First-principles data

Q: What does r2SCAN meta-GGA give for I substituting for Se in ScAsSe (Pnma) (1 in 8)?
A: The lattice parameter a is 7.016 angstrom, the cell length b is 3.757 angstrom, the c lattice constant is 9.258 angstrom, the average distance from the impurity site to the 7 nearest atoms is 3.091 angstrom and the relative change in volume per atom is 2.732 %.

Task: estimate the r2SCAN meta-GGA result for CV₂ (P3̄m1, #164).
Answer: lattice parameter a 2.877 angstrom and c lattice constant 4.501 angstrom
Experiment gives it a = 2.9, c = 4.587 Å (Mo2C type).

Q: What does DFT (PBEsol) give for ZrVSe4 (P21)?
A: The lattice parameter a is 5.563 angstrom, the cell length b is 6.539 angstrom, the c lattice constant is 6.559 angstrom, the theoretical density is 6.393 g cm⁻³, the mean nearest-neighbour (NN) spacing is 2.545 angstrom and the conventional unit-cell parameter β is 94.19 deg.

Q: What does r2SCAN meta-GGA give for zinc at the palladium position (ZnPd) in PdNiGa (P4/nmm, #129) (substitution level 1/8)?
A: The lattice parameter a is 3.554 angstrom, the c lattice constant is 6.378 angstrom, the average distance from the impurity site to the 13 nearest atoms is 2.836 angstrom and the relative change in volume per atom is 0.470 %.

Q: What does r2SCAN meta-GGA give for bismuth at the antimony position (BiSb) (site 2 of 3) in ordered CoAs₀.₂₅Sb₀.₇₅ (Pmm2, #25) (substitution level 1/12)?
A: The lattice parameter a is 3.777 angstrom, the cell length b is 5.138 angstrom, the c lattice constant is 6.556 angstrom, the average distance from the impurity site to the 6 nearest atoms is 2.613 angstrom and the relative change in volume per atom is 0.766 %.

Q: What does r2SCAN meta-GGA give for In substituting for Al in MoCuAl2 (P4/mmm) (12.5% In)?
A: The lattice parameter a is 4.029 angstrom, the c lattice constant is 3.542 angstrom, the average distance from the impurity site to the 12 nearest atoms is 2.785 angstrom and the relative change in volume per atom is 2.984 %.

Task: estimate the HSE06 hybrid DFT result for niobium at the tantalum position (NbTa) in wolframite-type InTaO₄ (substitution level 1/4).
Answer: lattice parameter a 4.839 angstrom, cell length b 5.796 angstrom, c lattice constant 5.158 angstrom, average distance from the impurity site to the 6 nearest atoms 1.997 angstrom and relative change in volume per atom -0.091 %

Task: estimate the r2SCAN meta-GGA result for ScOF (Fddd).
Answer: lattice parameter a 6.964 angstrom, cell length b 8.038 angstrom and c lattice constant 9.948 angstrom